According to HSE06, C12H24Cl2N4NiO18Sr2 in P-1, #2 has a theoretical smallest direct gap of 3.84 eV. At the r2SCAN+rVV10 level, Cs3Pb2I5Cl2 in I4/mmm, #139 shows a theoretical smallest direct gap of 2.09 eV and a theoretical band gap with SOC of 1.13 eV.